DFT-LDA predicts that PtSTe (Cm, monoclinic) (+3% strain applied along the [010] axis) has a N(E) within ~0.4 eV of EF of 0.313 states/eV per atom.

DFT (PBE) gives MnFePtNi9 (P4mm) a N(E) within ~0.4 eV of EF of 1.107 states/eV per atom, a spin polarisation near the Fermi level of -36.94 % and a highest spin moment of any atom of 3.251 μB.

rVV10 predicts that nickel digermanide (NiGe2) (Cmce, orthorhombic) (biaxial ε∥ = +1%, (001) plane) has a N(E) within ~0.4 eV of EF of 0.380 states/eV per atom.

DFT (PBE) gives TaMo3As4 (Pmm2, orthorhombic) a N(E) within ~0.4 eV of EF of 0.508 states/eV per atom.

DFT (PBE) gives Ga6BSb7 (R3m, rhombohedral) a N(E) within ~0.4 eV of EF of 0.062 states/eV per atom.

DFT (PBE) predicts that SrLaNiO4 (Cmcm) has a N(E) within ~0.4 eV of EF of 0.198 states/eV per atom.

DFT-LDA gives NiAs-type chromium(II) telluride (opposite spins on successive (0001) layers) (remark: doubtful) a N(E) within ~0.4 eV of EF of 1.024 states/eV per atom.

DFT (PBE) predicts that iron digermanide (FeGe2) (Fmmm, orthorhombic) (+2% biaxial strain parallel to (110), zero out-of-plane strain) (remark: doubtful: the run may have ended in a false, metastable or unconverged electronic or spin state) has a N(E) within ~0.4 eV of EF of 0.487 states/eV per atom and a highest spin moment of any atom of 1.393 μB. Experimentally, unstrained FeGe2 (I4/mcm) has an ordered moment of 1 μB (for Fe, 4.2 K, approximate).

DFT (PBE) gives ZrAu4 (Pnma) (+1.12% shear strain between [100] and [010]) a N(E) within ~0.4 eV of EF of 0.335 states/eV per atom, a strain energy of 0.195 meV/atom and a shear stress of 0.314 GPa.

DFT-LDA predicts that Mg2HgIn2Ga (Pm, monoclinic) (in the Mg2HgIn2Pb lattice) has a N(E) within ~0.4 eV of EF of 0.408 states/eV per atom.

GFN1-xTB (tight binding) predicts that NbTi3O8 (P2/m, monoclinic) has a N(E) within ~0.4 eV of EF of 0.317 states/eV per atom.

PBE+D3(BJ) gives YBiTe2 (P3m1) (+1.8% shear strain between [1-100] and [0001]) (remark: doubtful) a N(E) within ~0.4 eV of EF of 0.492 states/eV per atom.

DFT (PBE) gives NbSi5C6 (P3m1, trigonal) (+1.6% biaxial strain parallel to (0001), zero out-of-plane strain) a N(E) within ~0.4 eV of EF of 0.192 states/eV per atom.

LAK predicts that NbZrSi2O8 (I-4m2, tetragonal) (remark: doubtful) has a N(E) within ~0.4 eV of EF of 0.220 states/eV per atom.

PBE+D3(BJ) predicts that Ta3WS8 (Imm2, orthorhombic) (biaxial ε∥ = +2.4%, (010) plane) (remark: doubtful) has a N(E) within ~0.4 eV of EF of 0.516 states/eV per atom.

r2SCAN meta-GGA predicts that MgCu5O6 (P3m1, trigonal) has a N(E) within ~0.4 eV of EF of 0.668 states/eV per atom, a spin polarisation near the Fermi level of -72.81 % and a highest spin moment of any atom of 0.630 μB.